SevenNet-l3i5 (machine-learned potential) gives AgCuCdSiTe₄ (I4̄, no. 82) (+2% biaxial strain in the (110) plane) (remark: without LO-TO splitting) a highest zone-center phonon of 316 cm-1.

r²SCAN gives Ti₃Mo₂Si₂C₇ (R3m, no. 160) (-1.5% biaxial strain in the (0001) plane) (remark: without LO-TO splitting) a highest zone-center phonon of 820 cm-1.